According to HSE, tetragonal AgBa2O4Sc (P4/mmm) has a calculated min. direct gap of 3.331 eV. At the B3LYP level, orthorhombic ordered Hg0.6Zn0.4S (Imm2) shows a calculated min. direct gap of 1.489 eV. At the GGA-PBEsol level, Ga2Se2Te (I41md) (+4.5% biaxial strain in the (100) plane) shows a calculated min. direct gap of 1.263 eV. According to HSE03, Sr2PI (P-3m1) (on the lattice of Ba2PI) has a calculated min. direct gap of 2.145 eV.